DFT results

Crystal, Space group, Method, Result
Ta3VP4, Pmm2, DFT (PBEsol), density 10.03 g/cm^3; energy relative to competing phases 18 meV per atom; total DOS at the Fermi energy 0.06 per eV per atom
Ga2SbSe2, "R-3m, No. 166", r2SCAN+D4, density 5.10 g/cm^3; energy relative to competing phases 42 meV per atom